Simulation summary

* antipolar Pbca Hf0.5Zr0.5O2 (001) slab in vacuum (6 cation layers), indexed on a 10.0 × 5.2 × 5.1 Å cell, Hf and Zr in alternate planes, bare, doped with 2 N for O and 1 O vacancy per 53 Å² cell, dopants in the second cation layer: r²SCAN+rVV10 (remark: not checked against measurements; includes a lasting rearrangement of the host; includes a move of the O vacancy to the surface) ⟨N_cat⟩ of N 4, mean N bond distance 2.130 Å, average Bader effective charge of N -1.70 e, shortest interatomic distance d(N–N) 3.57 Å, minimum distance r_min from N to the O vacancy site 4.60 Å, mean change of the bond vectors well away from the dopants 0.08 Å